DFT results

The (100) surface of zinc-blende ZnSe [F-43m] was studied in r2SCAN, where its surface energy equals 0.60 J/m2. As measured, ZnSe (F-43m) has a surface energy of 0.6 J/m² ((110) face, fracture energy, fracture experiments).
Within r2SCAN, the (010) monoclinic Ca2NbNdO6 surface [Pc] (remark: 4f levels left out) is found to have an ionization energy of 5.87 eV.
Within Boltzmann equation in r2SCAN+rVV10, tetragonal lithium zinc thiophosphate (LiZnPS4) [I-4] is found to have a share of the lattice thermal conductivity that is tunnelling between modes at 300 K by the Boltzmann equation in r2SCAN of 2.00 %, a ratio of the best direction's lattice thermal conductivity to the worst's at 300 K by the Boltzmann equation in r2SCAN of 1.31, a lattice thermal conductivity in its worst direction at 300 K by the Boltzmann equation in r2SCAN of 4.38 W/(m K), a mean width of the phonons, as a share of their frequency, at 300 K by the Boltzmann equation in r2SCAN of 1.80 % and a mean lattice thermal conductivity at 300 K by the Boltzmann equation in r2SCAN of 4.83 W/(m K).
tetragonal GdRbS4 [P4/nbm] was studied in HSE06 with independent particles, at long wavelengths, where its long-wave birefringence by independent particles on HSE06's bands equals 0.291 and its long-wave refractive index by independent particles on HSE06's bands equals 2.26.
Within r2SCAN, tetragonal Al8Cu4Th [I4/mmm] is found to have a root-mean-square Fermi velocity of 5.49 10⁵ m/s, a plasma frequency along a of 4.22 eV, a plasma frequency along b of 4.22 eV and a plasma frequency along c of 4.40 eV.
tetragonal CdMgSe2 [P-4m2] was studied in HSE06, where its computed least direct gap equals 2.46 eV.
SrBi2O6 [P-31m] was studied in HSE06, where its computed band gap equals 2.76 eV. Experimentally, it has an optical gap of 1.93 eV (diffuse reflectance).
tetragonal Cu2GeHgTe4 [I-4] (temperature: 300) was studied in Boltzmann equation in r2SCAN+rVV10, where its mean width of the phonons, as a share of their frequency, at 300 K by the Boltzmann equation in r2SCAN equals 2.53 % and its share of the lattice thermal conductivity that is tunnelling between modes at 300 K by the Boltzmann equation in r2SCAN equals 3.67 %.
Within r2SCAN, for the best-conducting or the mean polarisation, rhombohedral Cr3Cu2Se8Ti [R-3m] (remark: above a zero of ε1 at 0.47 eV that is too damped to count) is found to have an energy of the lowest plasmon for the best-conducting or the mean polarisation of 19.30 eV.
the (10-10) trigonal AlCu2InO4 surface [P-3m1] was studied in r2SCAN, where its ionization energy equals 4.85 eV.
Within Meep, on r2SCAN, L11 CuNi [R-3m] is found to have a wire-grid extinction ratio at 248 nm of 20.0 dB and a wire-grid transmittance at 248 nm of 44 %.
Within ensemble Monte Carlo (on r2SCAN's valleys corrected by HSE06, with an input set by hand), trigonal Be2MgP2 [P-3m1] (bands: hse06, direction: fastest, kelvin: 300, field: 100, length: 50, alpha: 0.37) (remark: with an input chosen by hand, with couplings borrowed from higher states) is found to have a maximum drift velocity of electrons of 1.77 10⁷ cm/s, a field at which electrons reach 90% of their maximum velocity of 84 kV/cm, a field at the electrons' peak velocity of 120 kV/cm, a fall of the electrons' velocity between the field of its maximum and twice that field of 23 %, a drift velocity of electrons at 100 kV/cm of 1.72 10⁷ cm/s and a mean energy of electrons at 100 kV/cm of 0.177 eV.
stannite Cu2HgSiTe4 [I-42m] (temperature: 300) was studied in Boltzmann equation in r2SCAN, where its mean lattice thermal conductivity at 300 K by the Boltzmann equation in r2SCAN equals 2.50 W/(m K), its lattice thermal conductivity in its worst direction at 300 K by the Boltzmann equation in r2SCAN equals 2.12 W/(m K), its ratio of the best direction's lattice thermal conductivity to the worst's at 300 K by the Boltzmann equation in r2SCAN equals 1.27, its mean width of the phonons, as a share of their frequency, at 300 K by the Boltzmann equation in r2SCAN equals 2.34 % and its share of the lattice thermal conductivity that is tunnelling between modes at 300 K by the Boltzmann equation in r2SCAN equals 3.31 %.
The (010) surface of Al(NO3)3·6H2O [C2/c] was studied in r2SCAN, where its surface energy equals 0.24 J/m2.
Within r2SCAN, monoclinic AsP2Sr [C2/m] is found to have an energy of formation of -0.73 eV/atom.
orthorhombic PtSSn [Pca21] (temperature: 300) was studied in Boltzmann equation in PET-MAD, on a structure that the potential relaxed and DFT didn't, where its share of the lattice thermal conductivity that is tunnelling between modes at 300 K by the Boltzmann equation in a learned potential equals 0.29 %, its share of the heat-carrying phonons' scattering that is by four-phonon collisions at 300 K by the Boltzmann equation in a learned potential equals 4.9 %, its free path beyond which half of the heat is carried at 300 K by the Boltzmann equation in a learned potential equals 122.1 nm, its lattice thermal conductivity along a at 300 K by the Boltzmann equation in a learned potential equals 16.60 W/(m K), its lattice thermal conductivity along b at 300 K by the Boltzmann equation in a learned potential equals 13.67 W/(m K) and its lattice thermal conductivity along c at 300 K by the Boltzmann equation in a learned potential equals 17.33 W/(m K).